Simulation summary

| Compound | Space group | Case | Theory | Calculated Eg [eV] | expt. |
|---|---|---|---|---|---|
| ordered Pt2Ge0.5Si0.5 | P-6m2, No. 187 | at 6 GPa | GGA-PBE | 0.0 | - |
| In2PAs | P-4m2 | - | HSE | 1.0 | - |
| WMoO5 | I4mm, No. 107 | - | GGA-PBE | 0.0 | - |
| ordered W0.5Mo0.5SeTe | P3m1, No. 156 | +1.5% uniaxial strain along [11-20] | HSE | 0.9 | - |
| AlN (aluminium nitride) | - | on the lattice of GaN | HSE | 5.0 | unstrained AlN (P63mc): band gap 6.28 eV |
| TaVN2 | Pmm2 | - | DFT-LDA | 0.0 | - |
| AgSbSe2 (silver antimony diselenide) | P3m1, No. 156 | at 4 GPa | HSE | 0.5 | AgSbSe2 (Fm-3m) at ambient pressure: band gap 0.58 eV (298 K) |
| LuBiAl2O6 | Fm-3m, No. 225 | - | r²SCAN | 2.9 | - |